Computed values

Mo(N(CH3)2)4* -> Mo(CH3NCH2)(N(CH3)2)3* + H* on Mo(110) with 5.7×10¹⁴ CH3 cm⁻² preadsorbed, A = 1.75 nm²
functional: RPBE//rev-vdW-DF2
remark: any barrier to entering the layer is left out
energy of the activated complex relative to the reactant in the gas phase: 3.91 eV

H elimination from adsorbed Ru(dmpd)2, Ru(dmpd)2* → Ru(CH3C(CH)CHC(CH2)CH3)(dmpd)* + H*, on Ru(0001) at a NH precoverage of 3.8 nm⁻², 1.59 nm² cell, dmpd: 2,4-dimethylpentadienyl
functional: rev-vdW-DF2
remark: this method missed its lab check on clean surfaces' barriers; any barrier to entering the layer is left out
energy of the activated complex relative to the reactant in the gas phase: -0.56 eV

Ir(CH2CHCH2)(CO)3* → Ir(CH2CHCH)(CO)3* + H* on Ir(111) already carrying 5.6 × 10¹⁴ CO/cm², A = 1.61 nm²
functional: optB88-vdW//rev-vdW-DF2
remark: the same calculation in rev-vdW-DF2 missed its lab check on clean surfaces' barriers; the barrier may be far too high, as the path may not begin at the reactant's lowest pose
energy of the activated complex relative to the reactant in the gas phase: -2.19 eV
ETS(covered) − ETS(clean), both relative to the gas phase: 0.83 eV